Computed values

HISS run on VSe2, atomically thin sheet finished: theoretical largest gap near EF = 1.048 eV, theoretical energy separation between the highest filled and lowest empty states = 1.048 eV, maximum spin magnetic moment on a single atom = 1.285 μB
r²SCAN run on (101)-oriented Zn2SrAs2 surface (space group I4/mmm, #139), 11.5 Å film finished: ionisation energy = 4.69 eV
r²SCAN+rVV10 run on (110)-oriented Sn2Pb3SeTe4 surface (space group I4/mmm, #139), 12.6 Å film finished: electron affinity χ = 3.60 eV
rVV10 run on Sn3ZrS6Se2 (space group P3m1, #156), Se-site Sb (next to 3 Zr), 1 in 6 finished: substitution energy E_sub = 2.43 eV
LDA run on LiNbO3-type TiMgO3 (space group R3c, #161), Mg-site Zn, 1 in 8 (remark: doubtful: it includes the strain energy of another functional's geometry) finished: substitution energy E_sub = 3.11 eV
optB86b-vdW run on AgAu2SrGe, (010)-cut slab, about 9 Å thick ({100} on the underlying tetragonal axes), with Pb for the outermost Ge finished: mean density of states in a window of roughly ±0.2 eV centred on EF = 0.540 states/eV per atom
BEEF-vdW run on (010)-oriented La3PAs2 surface (space group Immm, #71), 12.1 Å film finished: ionisation energy = 3.99 eV
evGW0@r²SCAN run on Ba4Ta2O9 (space group P63/m) finished: theoretical largest gap near EF = 5.682 eV, theoretical energy separation between the highest filled and lowest empty states = 5.682 eV
r²SCAN run on (11-20)-oriented RhFrF6 surface (space group R-3, #148), 4.0 Å film finished: mean nearest-neighbour (NN) spacing = 2.025 Å, film thickness (nucleus to nucleus) = 2.979 Å, shortest interatomic distance = 1.852 Å
PBEsol+D3(BJ) run on Bi2BaF12 (space group P-1, #2), atomically thin sheet, 1 layer finished: electron affinity χ = 7.40 eV
PBEsol run on Nb2CSb (space group R-3m, #166) finished: mean density of states in a window of roughly ±0.2 eV centred on EF = 0.684 states/eV per atom, ⟨vF⟩ = 4.304 10⁵ m/s, G_VRH = 51.36 GPa, modulus of elasticity (Hill average) = 140.6 GPa, C11 = 260.2 GPa, C12 = 127.3 GPa
r²SCAN+D3(BJ) run on TiSn2S2Se4 (space group C2/m) finished: average nearest-neighbor distance around Se (CN = 3) = 2.635 Å